Simulation summary

According to r²SCAN, a vacant O site near the interface of SiO2 on the (001) surface of Si0.75Ge0.25 strained to Si (0.1 Å into the amorphous SiO2 from interface 1, total charge 0, reaction: Si-Si + H2 → Si-H + H-Si) (remark: one path at one site in one model; only H's modes are counted; not checked against measurements) has a ΔZPE of the forward barrier for H of -0.017 eV, a zero-point energy correction to the forward activation energy, with deuterium of -0.012 eV, a ZPE(transition state) − ZPE(final state) for hydrogen of -0.098 eV, a zero-point vibrational energy correction to the reverse activation barrier, deuterium isotope of -0.069 eV, a zero-point energy contribution to ΔE of reaction, with hydrogen of 0.081 eV and a ΔZPE of reaction for D of 0.057 eV.